compound; symmetry; case; functional; remark; result; experiment
trivalent silicon defect bonded to three oxygen atoms near the SiO2/Si(001) interface in model 2; -; 2.6 Å into the amorphous SiO2 from interface 1, total charge +1, reaction: Si-H + H on an anion → bare Si + H2; HSE06 + transition-state theory with a kT/h prefactor; "one path at one site in one model; this method missed its lab check"; "log10 of the backward rate constant in s⁻¹, including ZPE correction, at 125 °C 9.3; log10 of the backward rate constant in s⁻¹, including ZPE correction, at 400 °C 11.0"; -
periclase (MgO); -; complex formed by B replacing Mg and Ti replacing Mg (B_Mg–Ti_Mg), charge +2, C1 but nearly Cs symmetry, local vibrational mode: the 3rd highest of 4, mostly of atoms other than the defect's B; DFT (r2SCAN); -; "fractional contribution to the mode's kinetic energy from the largest contributor of 3 oxygen atoms 1.41 Å from the defect's boron 0.32; fractional contribution to the mode's kinetic energy from the 2nd largest contributor of 3 oxygen atoms 1.41 Å from the defect's boron 0.31; proportion of the vibrational mode's kinetic energy carried by an O neighbour 1.41 Å away from the B of the defect (3rd greatest share of 3 such neighbours) 0.31; mode kinetic energy fraction on the defect B 0.04"; -
monoclinic ZrO2(-111) with a bridging hydroxyl coverage of 4.5 OH/nm²; -; reaction O-H* + SiCl4 → O-SiCl3* + HCl (first ligand exchange), 1.33 nm² slab cell; HSE06-D3(BJ)//r2SCAN+rVV10; "r2SCAN+rVV10 missed its lab check on barriers; the products lie above the transition state; the saddle covers only part of the step"; "activation energy from the adsorbed state 0.80 eV; ETS relative to separated reactants -1.55 eV; maximum uphill energy along the full pathway through desorption, from any state to any later one 0.97 eV"; -
aqueous reaction of H2O2 with Ge(GeH3)3-GeH3 (a model cluster for germanium) that oxidizes the Ge–Ge bond; -; +3 explicit H2O, 1 M etchant, 1-step oxidation; ωB97M-V/SMD//B3LYP-D4; "this method missed its lab check; the change with temperature is unreliable; B3LYP-D4 and ωB97M-V disagree, so the saddle may be misplaced; probably too high, as this functional overestimates saddles with a long O-O bond; ωB97M-V's barriers for Ge and SiGe are far above those from measured etch rates"; "free energy of activation ΔG_act (80 °C, max. rise from reactants or any prior minimum) 190.6 kJ mol⁻¹; log₁₀(k_TST/s⁻¹) per bond (80 °C, [etchant] = 1 M) -15.3"; -
amorphous In-Ga-Zn oxide (In:Ga:Zn = 5:1:3); -; "O atom (of a hydroxyl; neighbours In at 2.18 Å (which has 6 O), In at 2.20 Å (5 O), Zn at 2.33 Å (5 O); H at 0.983 Å; 0.98 Å from the defect) at interstitial H (charge +1; as a hydroxyl; nearest metals In at 2.5 Å, In at 2.7 Å, Zn at 2.8 Å, In at 2.9 Å and In at 3.0 Å)"; r2SCAN with half a core hole; "such values missed their lab check; a learned potential made the glass"; "O K-edge onset energy relative to that of the same atom in the defect-free cell 1.98 eV; shift in the center of gravity of the O K-edge absorption relative to the same atom without the defect 1.42 eV"; -
the gas-phase dissociation SnHI2⁺ → SnI2 + H⁺; -; -; ωB97M-V//ωB97X-D3(BJ); not checked against measurements; ΔE of dissociation at 0 K 7.08 eV; -
dissociation of an isolated SiCl2I2 molecule into SiCl2I and I⁻ upon capture of a free electron; -; -; CCSD(T)//ωB97X-D3(BJ); not checked against measurements; reaction threshold energy from thermochemistry at 0 K 0.01 eV; -
indium gallium oxide (amorphous, 1 In per 1 Ga); -; "In atom (neighbours O at 2.09, 2.09, 2.10, 2.13 and 2.15 Å; nearest metal Ga at 3.20 Å; 2.33 Å from the defect) at an O vacancy (charge +2; the missing O was bonded to 3 In and 1 Ga; nearest metals Ga at 2.0 Å, In at 2.3 Å, In at 2.5 Å, In at 2.7 Å and In at 3.3 Å)"; HSE06 on r2SCAN geometries; "such values missed their lab check, which had only other elements; a learned potential made the glass"; "¹¹⁵In quadrupole coupling C_Q (eQV_zz/h) 317 MHz; electric-field-gradient (EFG) asymmetry η 0.53"; -
SiHBr(ads) → SiBr(ads) + H(ads) on Si-terminated tetragonal MoSi2(112); -; -; r2SCAN+rVV10//rev-vdW-DF2; "not checked against measurements; the surface itself rearranges"; reaction energy at infinite separation of the adsorbed species -0.19 eV; -
amorphous oxide with a metal composition of In:Ga:Zn = 2:1:1; -; In atom (bonded to 6 O at 2.09 to 2.53 Å), quenched, defect-free, sample ID 2; LAK on r2SCAN geometries; "such values missed their lab check, which had only other elements; a learned potential made the glass"; ¹¹⁵In quadrupole coupling C_Q (eQV_zz/h) -224 MHz; -
cyclo-CH(SiI2)CHCHCHCH adsorption structure on CoSi(100) with Co/Si surface termination; -; -; r2SCAN+rVV10//rev-vdW-DF2; "the same calculation in rev-vdW-DF2 missed its lab check; a bond is so stretched that an adsorbate may be little more than its pieces; the slab's lower magnetic state isn't used"; formation energy w.r.t. HI(g) + SiH4(g) + CH4(g) + H2(g) 1.43 eV; -
zinc-blende BP; F-43m; -; HSE06 (partly with r2SCAN force constants) + Boltzmann transport (3- and 4-phonon scattering); only informally compared with measurements; lattice thermal conductivity at 300 K without isotope scattering 608 W/(m K); -
GaF3(01-12) at its fivefold site; -; reaction Ga* + 3 F* + 2 Al(CH3)3(g) → Ga vacancy + GaF(CH3)2(g) + 2 AlF(CH3)2(g) at a top Ga atom (originally bonded to 5 F), lateral cell area of 2.01 nm²; HSE06-D3(BJ)//r2SCAN+rVV10; r2SCAN+rVV10 missed its lab check on which materials etch; energy of the overall reaction per atom removed 1.57 eV; -
wurtzite Al0.83Sc0.17N with La on 12.5% of the cation sites; -; stress-free, one quasi-random Al34Sc8La6N48 cell; DFT (r2SCAN); -; "ε11^S (static, ⊥ c) 11.36; static dielectric constant parallel to c at constant strain, ε∥^S 14.88"; -
α-cristobalite SiO2(101) at a single-silanol coverage of 4.9 groups/nm²; -; etch step (*O)3SiBr + HCl(g) → (*O)2SiBrCl + *OH (HCl breaking the Si-O back bond), periodic slab with a lateral area of 1.63 nm²; r2SCAN+rVV10; -; change Δp in the outward component of the cell's electric dipole moment from the starting surface to the final state with products adsorbed 0.02 e Å; -
MoCl5; P-1; -; r2SCAN+rVV10//rev-vdW-DF2; "not checked against measurements; has imaginary modes; open d shells are described poorly without a U"; E_form -1.10 eV atom⁻¹; MoCl5 (C2/m): formation enthalpy -126 kcal/mol (298 K)
reaction Mo(OH)* → Mo* + OH* on Si-terminated Mo3Si(110); -; -; optB88-vdW//rev-vdW-DF2; this method puts whole depositions too far uphill; reaction energy at infinite separation of the adsorbed species 0.54 eV; -
bond scission CH3CH2OH(a) → CH3CHOH(a) + H(a) on Ru(0001) with an ethylbenzene adlayer of 1.3 molecules/nm²; -; 1.59 nm² cell, PhEt: ethylbenzene; harmonic transition-state theory on rev-vdW-DF2; "this method missed its lab check on clean surfaces' barriers; any barrier to entering the layer is left out"; log10 of the reactive uptake coefficient at 300 °C, excluding site blocking by the layer -3.9; -
AlN with 50% cation-site Sc doping in the layered-hexagonal (h-BN-type) phase, layers held planar; -; epitaxially strained to the (0001) plane of the wurtzite phase at -1% biaxial strain, single Al24Sc24N48 SQS; r2SCAN+rVV10; -; "ECN(Al) 3.7; d_mean(Al), bond length 1.889 Å; ECN(Sc) 4.5; d_mean(Sc), bond length 2.069 Å; ECN(N) 3.9; d_mean(N), bond length 1.967 Å"; -
polar Pca2₁ phase of ZrO2 with 6.25 cat.% Bi and compensating vacancies on 1.56% of O sites; -; fully relaxed, one Zr30Bi2O63 SQS, uniform switching through the tetragonal P4_2/nmc structure; DFT-PBEsol; "the same calculation in r2SCAN+rVV10 missed its lab check; real films switch at far lower fields"; "intrinsic Ec from the steepest slope of the path (forward) 9.5 MV/cm; intrinsic coercive field for backward switching, from the steepest slope of the energy path 4.6 MV/cm"; -
Cl⁻ formation from gaseous IrOCl4 by electron-induced ion-pair dissociation, leaving IrOCl3⁺; -; -; B2GP-PLYP-D3(BJ)//ωB97X-D3(BJ); not checked against measurements; reaction threshold energy from thermochemistry at 0 K 7.86 eV; -
zinc-blende SiC; -; Gd replacing C (Gd_C), net charge +3, off-centre Gd in the optimised geometry; r2SCAN + T-matrix; "not checked against measurements; the defect's scattering is probably a little low; a weak resonance can come from the cell's size"; phonon frequency at the scattering resonance 2.5 THz; -
bare β-Si3N4 (0001) surface; -; "surface Si atom (bonded to 3 N, and to C of the adsorbate; 0.2 Å below the adsorbate-free surface's top heavy atom) beside intact adsorbed RuCp2, adsorbed at a surface density of 0.67 × 10¹⁴ per cm²"; PBEsol ΔSCF on r2SCAN+rVV10 geometries; "its lab check passed, but had no case like this; the surface is metastable, as it has a lower form; partly dissociated, with a bond stretched by over 18%"; "Si 2p3/2 XPS binding energy referred to the vacuum level of the surface before adsorption and calibrated to a single measured peak 106.55 eV; silicon 2p3/2 core-electron binding energy shift (ΔCEBE) from the same level in the substrate -0.18 eV"; -
vacuum-separated HfO2 (110) slab containing 8 cation layers and constructed from the monoclinic structure (space group P21/c); -; 3 HCl adsorbed on each surface per 38 Å² cell; r2SCAN+rVV10; not checked against measurements; "tensile surface stress along the 5.25 Å in-plane lattice vector (compression negative) -1.71 N/m; surface stress ⊥ 5.25 Å cell edge (+ tensile, − compressive) -1.93 N/m; magnitude of the surface shear stress along the 5.25 Å cell edge 0.79 N/m"; -